compound & case & theory & remark & result \\
\hline
OH-covered m-HfO$_{2}$(001) with 7.6 nm⁻² bridge-bonded OH, after one-for-one Cl-for-OH exchange of 1.9 OH nm⁻² & reaction OH(surface) + 1/2 Cl2(g) → Cl(surface) + 1/2 O2(g) + 1/2 H2(g), 1.05 nm² surface cell & r²SCAN+rVV10 & not checked against measurements & mean energy of reaction for building up this coverage from zero 1.53 eV \\
initially unpassivated ruthenium (0001) surface with bromine adsorbed to an areal density of 5.3 atoms/nm² & reaction HBr(g) → Br(surface) + 1/2 H2(g), 0.76 nm² surface cell & r²SCAN+rVV10 & this method missed its lab check & mean energy of reaction for building up this coverage from zero -2.28 eV \\
rearranged form of amorphous SiO2 with OH, after replacing 4.1 OH per nm² by Cl & reaction OH(surface) + 1/2 Cl2(g) → Cl(surface) + 1/2 O2(g) + 1/2 H2(g), 1.45 nm² cell & rev-vdW-DF2//r²SCAN+rVV10 & not checked against measurements; a rebuilt layer, which a real surface needn't reach; one patch of a glass that a learned potential made & mean energy of reaction for building up this coverage from zero 1.78 eV \\
hydroxylated monoclinic ZrO2(-111), with 4.5 bridging OH per nm², after adsorbing 6.0 HF per nm² & reaction HF(g) → HF(surface, split or whole), 1.33 nm² cell & HSE06//r²SCAN+rVV10 & not checked against measurements; a rebuilt layer, which a real surface needn't reach & mean energy of reaction for building up this coverage from zero -1.35 eV; mean reaction energy between 4.5 nm⁻² and this coverage -0.61 eV \\
Cl adsorbed on clean Si(100)-p(2×2) with tilted dimers, 1.7 atoms/nm² & reaction Cl(g) → Cl(surface), 1.18 nm² surface cell & RPBE//r²SCAN+rVV10 & r2SCAN+rVV10 missed its lab check on metals & mean energy of reaction for building up this coverage from zero -3.67 eV \\
AlN(10-10), with one NH2 on each top Al and one H on each top N, after adsorbing 8.6 HCl per nm² & reaction HCl(g) → HCl(surface, split or whole), 0.93 nm² surface cell & HSE06//r²SCAN+rVV10 & not checked against measurements & mean energy of reaction for building up this coverage from zero -1.28 eV; mean reaction energy between 6.5 nm⁻² and this coverage -1.40 eV \\
H-decorated MoS$_{2}$ single layer, 11.5 H adatoms per nm² & reaction H(g) → H(surface), 1.40 nm² surface cell & RPBE//r²SCAN+rVV10 & not checked against measurements; a rebuilt layer, which a real surface needn't reach & mean energy of reaction for building up this coverage from zero -1.32 eV \\
initially unpassivated silver (100) surface with bromine adsorbed to an areal density of 0.8 atoms/nm² & reaction HBr(g) → Br(surface) + 1/2 H2(g), 1.33 nm² surface cell & rev-vdW-DF2//r²SCAN+rVV10 & r2SCAN+rVV10 missed its lab check & mean energy of reaction for building up this coverage from zero -1.28 eV \\
initially bare rutile TiO2(110), after replacing 2.6 O per nm² by 2 Cl each & reaction O(surface) + Cl2(g) → 2 Cl(surface) + 1/2 O2(g), 1.15 nm² cell & rev-vdW-DF2//r²SCAN+rVV10 & not checked against measurements; a rebuilt layer, which a real surface needn't reach; sensitive to the slab's thickness & mean energy of reaction for building up this coverage from zero -0.25 eV \\
dimerized Si$_{0.5}$Ge$_{0.5}$(100) (2×1) with one H at each end of every dimer, after O adsorption at an areal density of 3.3 atoms per nm² & reaction 1/2 O2(g) → O(surface), 1.23 nm² surface cell & rev-vdW-DF2//r²SCAN+rVV10 & r2SCAN+rVV10 missed its lab check on metals; a rebuilt layer, which a real surface needn't reach; one random arrangement of the alloy & mean energy of reaction for building up this coverage from zero -3.66 eV; mean reaction energy between 1.6 nm⁻² and this coverage -3.82 eV \\
HF-treated bixbyite In$_{2}$O$_{3}$(111) (bare before treatment, 6.8 HF/nm² adsorbed) & reaction HF(g) → HF(surface, split or whole), 1.78 nm² surface cell & RPBE//r²SCAN+rVV10 & not checked against measurements; a rebuilt layer, which a real surface needn't reach & mean energy of reaction for building up this coverage from zero -0.87 eV; mean reaction energy between 5.1 nm⁻² and this coverage -0.86 eV \\
(10$\bar{1}$0)-oriented wurtzite ZnO with 1.5 HF/nm² adsorbed on a previously adsorbate-free surface & reaction HF(g) → HF(surface, split or whole), 1.34 nm² surface cell & HSE06//r²SCAN+rVV10 & not checked against measurements & mean energy of reaction for building up this coverage from zero -1.61 eV; mean reaction energy between 0.7 nm⁻² and this coverage -1.88 eV \\
hydroxylated bixbyite Y2O3(111), with 3.1 bridging OH per nm², after replacing 2.1 OH per nm² by Cl & reaction OH(surface) + 1/2 Cl2(g) → Cl(surface) + 1/2 O2(g) + 1/2 H2(g), 1.94 nm² cell & RPBE//r²SCAN+rVV10 & not checked against measurements & mean energy of reaction for building up this coverage from zero 0.69 eV \\
initially unpassivated molybdenum (110) surface with bromine adsorbed to an areal density of 3.6 atoms/nm² & reaction HBr(g) → Br(surface) + 1/2 H2(g), 0.84 nm² surface cell & RPBE//r²SCAN+rVV10 & r2SCAN+rVV10 missed its lab check & mean energy of reaction for building up this coverage from zero -1.88 eV \\
initially unpassivated copper (111) surface with nitrogen adsorbed to an areal density of 13.7 atoms/nm² & reaction NH3(g) → N(surface) + 3/2 H2(g), 0.66 nm² surface cell & r²SCAN+rVV10 & this method missed its lab check; a rebuilt layer, which a real surface needn't reach & mean energy of reaction for building up this coverage from zero 1.96 eV \\
initially bare Al(110), after adsorbing 4.4 F per nm² & reaction F(g) → F(surface), 0.90 nm² cell & RPBE//r²SCAN+rVV10 & r2SCAN+rVV10 missed its lab check; a rebuilt layer, which a real surface needn't reach & mean energy of reaction for building up this coverage from zero -5.25 eV \\
initially pristine α-Al$_{2}$O$_{3}$(0001) after substitution of 2 Br for each of 2.9 O atoms per nm² & reaction O(surface) + Br2(g) → 2 Br(surface) + 1/2 O2(g), 1.37 nm² surface cell & r²SCAN+rVV10 & not checked against measurements; a rebuilt layer, which a real surface needn't reach & mean energy of reaction for building up this coverage from zero -0.13 eV \\
(010) face of orthorhombic NiSi (Pnma, b shortest), initially bare, with hydrogen adsorbed at an areal density of 28.3 atoms nm⁻² & reaction 1/2 H2(g) → H(surface), 1.13 nm² surface cell & r²SCAN+rVV10 & not checked against measurements; a rebuilt layer, which a real surface needn't reach; the starting surface has a lower form & mean energy of reaction for building up this coverage from zero -0.15 eV; mean reaction energy between 21.3 nm⁻² and this coverage 0.12 eV \\
initially unpassivated platinum (111) surface with oxygen adsorbed to an areal density of 15.0 atoms/nm² & reaction 1/2 O2(g) → O(surface), 0.80 nm² surface cell & r²SCAN+rVV10 & this method missed its lab check; a rebuilt layer, which a real surface needn't reach; r2SCAN+rVV10's magnetism here may be an artefact & mean energy of reaction for building up this coverage from zero -0.91 eV; mean reaction energy between 11.2 nm⁻² and this coverage -0.63 eV \\
(10$\bar{1}$0)-oriented β-phase Si$_{3}$N$_{4}$ with 3 F in place of each of 4.5 N atoms per nm² of its originally bare surface & reaction N(surface) + 3 HF(g) → 3 F(surface) + NH3(g), 1.32 nm² surface cell & HSE06//r²SCAN+rVV10 & not checked against measurements; a rebuilt layer, which a real surface needn't reach & mean energy of reaction for building up this coverage from zero -5.65 eV; mean reaction energy between 3.0 nm⁻² and this coverage -4.75 eV \\
RuAl (110) surface, bare before adsorption, with 8.0 × 10¹⁴ F atoms/cm² adsorbed & reaction 1/2 F2(g) → F(surface), 1.00 nm² surface cell & rev-vdW-DF2//r²SCAN+rVV10 & r2SCAN+rVV10 missed its lab check; a rebuilt layer, which a real surface needn't reach; r2SCAN+rVV10's magnetism here may be an artefact & mean energy of reaction for building up this coverage from zero -4.09 eV; mean reaction energy between 4.0 nm⁻² and this coverage -4.42 eV \\
initially unpassivated nickel (111) surface with chlorine adsorbed to an areal density of 9.6 atoms/nm² & reaction HCl(g) → Cl(surface) + 1/2 H2(g), 0.62 nm² surface cell & RPBE//r²SCAN+rVV10 & r2SCAN+rVV10 missed its lab check; its electronic state is in doubt & mean energy of reaction for building up this coverage from zero -0.15 eV \\
TiN (100) surface, bare before adsorption, with 2.8 × 10¹⁴ Cl atoms/cm² adsorbed & reaction 1/2 Cl2(g) → Cl(surface), 0.71 nm² surface cell & RPBE//r²SCAN+rVV10 & not checked against measurements & mean energy of reaction for building up this coverage from zero -2.15 eV; mean reaction energy between 1.4 nm⁻² and this coverage -2.03 eV \\
restructured, hydroxylated h-La$_{2}$O$_{3}$(0001) surface bearing OH, after OH-to-Cl exchange at 7.5 sites per nm² & reaction OH(surface) + 1/2 Cl2(g) → Cl(surface) + 1/2 O2(g) + 1/2 H2(g), 1.20 nm² surface cell & r²SCAN+rVV10 & not checked against measurements; a rebuilt layer, which a real surface needn't reach & mean energy of reaction for building up this coverage from zero 0.76 eV \\
Br adsorbed on clean Ge(100)-p(2×2) with tilted dimers, 7.8 atoms/nm² & reaction Br(g) → Br(surface), 1.28 nm² surface cell & r²SCAN+rVV10 & this method missed its lab check on metals; a rebuilt layer, which a real surface needn't reach & mean energy of reaction for building up this coverage from zero -2.86 eV \\
initially bare rutile SnO2(110), after adsorbing 4.7 HCl per nm² & reaction HCl(g) → HCl(surface, split or whole), 1.29 nm² cell & HSE06//r²SCAN+rVV10 & not checked against measurements; sensitive to the slab's thickness & mean energy of reaction for building up this coverage from zero -1.81 eV; mean reaction energy between 3.1 nm⁻² and this coverage -1.38 eV \\